r2SCAN gives Cr2(CN2)3 in R-3c an average net Bader charge per Cr atom of 1.78 e, an average net Bader charge per C atom of 1.82 e and an average net Bader charge per N atom of -1.50 e.
r2SCAN predicts that Ti2Se3 in #163 has a NN Ti–Se separation of 2.58 Å.
r2SCAN+rVV10 predicts that RbCeAgS3 in Cmcm has a mean atoms-in-molecules (AIM) basin volume for Rb of 27.2 Å^3, a mean atoms-in-molecules (AIM) basin volume for Ag of 19.6 Å^3, a mean atoms-in-molecules (AIM) basin volume for Ce of 18.4 Å^3 and a mean atoms-in-molecules (AIM) basin volume for S of 30.1 Å^3.
r2SCAN+U shifted to the HSE06 gap predicts that Cr(SO4)F in #2 has a direct absorption edge (α = 1 μm⁻¹) of 4.87 eV, a calculated onset–gap separation (E_onset − E_gap) of 0.09 eV, a direct absorption edge (α = 10 μm⁻¹) of 5.38 eV, a direct absorption coefficient at 589 nm of 0.00 per μm and a theoretical maximum power conversion efficiency of a 0.5 μm thick solar cell from direct absorption of 0.0 %.